First-principles data

RPBE gives S diffusion along the Σ5 (001) twist grain boundary in fcc Cu (remark: the same calculation in r2SCAN missed its lab check) a segregation energy referenced to the solute's lowest-energy site in bulk Cu (negative values favor segregation) of -0.57 eV.